DFT results

compound; space group; system; measured; functional; remark; result
Sn4GeSi3; R3m; -; -; optB86b-vdW; -; enthalpy of formation 0.2 eV/atom
BaGa₂Pd₂Sc; P3̄m1; -; -; PBEsol; -; "elastic constant C33 81.72 GPa; elastic constant C44 8.43 GPa; polarization-averaged intraband plasma energy 3.856 eV; unscreened plasma energy in the basal plane 4.271 eV; directionally averaged resistivity–mean free path product 14.49 10⁻¹⁶ Ω m²; product of resistivity and electron mean free path in the ab plane 12.48 10⁻¹⁶ Ω m²"
Mg₃O₅Sr₂; Immm; -0.8% uniaxial strain along [001]; -; r²SCAN+D3(BJ)-ATM; -; calculated Eg 2.5 eV
Cu3Si; Pmm2; -; Cu3Si (phase not stated): formation enthalpy = -13.6 kJ/mol; LDA; doubtful: it includes the strain energy of another functional's geometry; enthalpy of formation -0.1 eV/atom
F₆O₂Rh; P1̄; at 2 GPa; -; r²SCAN+D3(BJ); -; calculated Eg 0.0 eV
CSiTaTi; Pmm2; -; -; PET-MAD-S 1.6 (machine-learned potential); -; bulk modulus B0 171 GPa
Co₂HfSi₂; I4/mmm; -; -; PBEsol; -; mean density of states in a window of roughly ±0.2 eV centred on EF 0.506 states/eV per atom
OPtTi₂Zr; I4/mcm; -; -; PBEsol; -; atomic volume 14 Å³/atom
Ba₃Se₉SrTa₂; P3̄m1; -; -; vdW-DF; -; enthalpy of formation -1.5 eV/atom
Pt₂S₇SnTeTi; Cm; -; -; r2SCAN; -; "mean Sn–neighbor distance (6 nearest neighbors) 2.627 angstrom; mean Ti–neighbor distance (6 nearest neighbors) 2.459 angstrom"
Al₄N₃P; P3m1; -; -; PBEsol; -; atomic volume 12 Å³/atom
SiSn; P6̄m2; at 1 GPa; -; r2SCAN; -; relative volume variation -1.512 %
BiK₂SSe₃Y; Pm; -; -; PBEsol; doubtful; electron band mass 0.33 m_0
AsLuOZn; P4/nmm; -; -; LAK; doubtful; electron band mass 0.29 m_0
GePb₃Se₄; R3̄m; on the lattice of Pb3SnSe4; -; PBEsol; -; calculated direct band gap 0.189 eV
CuNi₂PdSc₄; R3̄m; +3% shear strain between [0001] and [1-100]; -; r2SCAN; -; lowest zone-centre optic mode frequency (negative when imaginary) 70.47 cm^-1